Calculated properties

[r²SCAN+rVV10] ErCo(CN)6·4H2O (No. 63): ⟨q_Bader⟩(Er) = 2.32 e, ⟨q_Bader⟩(Co) = 1.01 e, ⟨q_Bader⟩(C) = 0.92 e, ⟨q_Bader⟩(O) = -1.25 e, ⟨q_Bader⟩(N) = -1.49 e, ⟨q_Bader⟩(H) = 0.63 e
[DFT (r2SCAN)] DyNiSn (P-62m): ⟨q_Bader⟩(Dy) = 1.47 e, ⟨q_Bader⟩(Ni) = -0.98 e, ⟨q_Bader⟩(Sn) = -0.49 e